the gas-phase dissociative electron attachment e⁻ + TiCl3(OSiMe3) → TiCl2(OSiMe3)⁻ + Cl was studied in PBE0-D3(BJ)//ωB97X-D3(BJ) (remark: not checked against measurements), where its thermochemical threshold at 0 K equals 2.53 eV.
dissociative electron ionisation of an isolated HfF$_{3}$(NH$_{3}$) molecule into HfF$_{2}$(NH$_{3}$)⁺, atomic fluorine and 2 outgoing electrons was studied in CCSD(T)//ωB97X-D3(BJ) (remark: not checked against measurements), where its thermochemical threshold at 0 K equals 12.70 eV.
Within PBE0-D3(BJ)//ωB97X-D3(BJ), dissociative electron ionisation of isolated AlH(OH)$_{2}$ (products: AlH(OH), OH⁺, 2 e⁻) (remark: not checked against measurements) is found to have a thermochemical threshold at 0 K of 18.24 eV.
Within PBE0-D3(BJ)//ωB97X-D3(BJ), e + TiBr → Ti+ + Br- + e (ion-pair production, gas phase) (remark: not checked against measurements) is found to have a thermochemical threshold at 0 K of 7.23 eV.
dissociative electron capture by gaseous RuH(PF$_{3}$)$_{3}$ to form the RuH(PF$_{3}$)$_{2}$⁻ anion and neutral PF$_{3}$ was studied in PBE0-D3(BJ)//ωB97X-D3(BJ) (remark: not checked against measurements), where its thermochemical threshold at 0 K equals -0.39 eV.
Within CCSD(T)//ωB97X-D3(BJ), the electron-induced dipolar dissociation of gaseous CH$_{2}$FCH=CH$_{2}$ into H⁻ and CHFCHCH$_{2}$⁺ (parent molecule: 3-fluoropropene) (remark: not checked against measurements) is found to have a thermochemical threshold at 0 K of 10.75 eV.
Within PBE0-D3(BJ)//ωB97X-D3(BJ), the gas-phase dissociative ionization e⁻ + Ga(allyl)Me2 → GaMe2 + allyl⁺ + 2 e⁻ (remark: not checked against measurements) is found to have a thermochemical threshold at 0 K of 10.62 eV.
Within B2GP-PLYP-D3(BJ)//ωB97X-D3(BJ), the gas-phase dissociative electron attachment e⁻ + InMe2(OiPr) → InMe(OiPr)⁻ + CH3 (remark: not checked against measurements) is found to have a thermochemical threshold at 0 K of 0.80 eV.
Within CCSD(T)//ωB97X-D3(BJ), the electron-induced dipolar dissociation of gaseous ZnH(NH$_{2}$) into ZnH⁺ and NH$_{2}$⁻ (remark: not checked against measurements) is found to have a thermochemical threshold at 0 K of 10.83 eV.
Within r²SCAN-D4//ωB97X-D3(BJ), the SiHBr$_{2}$⁻ + Cl dissociation channel of electron attachment to an isolated SiHClBr$_{2}$ molecule (remark: not checked against measurements) is found to have a thermochemical threshold at 0 K of 2.14 eV.
Within r²SCAN-D4//ωB97X-D3(BJ), the gas-phase dissociative ionization e⁻ + C3F8 → n-C3F7 + F⁺ + 2 e⁻ (parent molecule: octafluoropropane) is found to have a thermochemical threshold at 0 K of 22.67 eV.
Within ωB97M-V//ωB97X-D3(BJ), the gas-phase dissociative ionization e⁻ + GaH(OiPr) → GaH⁺ + OiPr + 2 e⁻ (remark: not checked against measurements) is found to have a thermochemical threshold at 0 K of 10.74 eV.
dissociative electron ionisation of an isolated CH$_{3}$CHF$_{2}$ molecule into CHF$_{2}$⁺, neutral CH$_{3}$ and 2 outgoing electrons (parent molecule: 1,1-difluoroethane) was studied in ωB97M-V//ωB97X-D3(BJ), where its thermochemical threshold at 0 K equals 12.74 eV.
Within r²SCAN-D4//ωB97X-D3(BJ), the gas-phase dissociative electron attachment e⁻ + GeMe3(vinyl) → GeMe2(vinyl)⁻ + CH3 (remark: not checked against measurements) is found to have a thermochemical threshold at 0 K of 1.81 eV.
Within B2GP-PLYP-D3(BJ)//ωB97X-D3(BJ), the gas-phase dissociative electron attachment e⁻ + Mo(MeCp)(NO) → Mo(MeCp)⁻ + NO (remark: not checked against measurements; a ground state's spin is unsure; spin-contaminated) is found to have a thermochemical threshold at 0 K of 2.42 eV.
the gas-phase dissociative ionization e⁻ + Bi(vinyl)2 → Bi(vinyl)⁺ + C2H3 + 2 e⁻ was studied in CCSD(T)//ωB97X-D3(BJ) (remark: not checked against measurements), where its thermochemical threshold at 0 K equals 9.60 eV.